DFT results

r²SCAN predicts that a Zn atom (bonded to 4 O; 2.43 Å from the defect) at interstitial H (charge +1; as a hydroxyl; nearest metals Ga at 2.4 Å, Zn at 2.4 Å, Zn at 2.5 Å, Zn at 2.8 Å and Ga at 2.9 Å) in amorphous InGaZnO4 (remark: such values missed their lab check; a learned potential made the glass) has a ⁶⁷Zn quadrupole coupling C_Q (eQV_zz/h) of -22.6 MHz and an electric-field-gradient (EFG) asymmetry η of 0.27.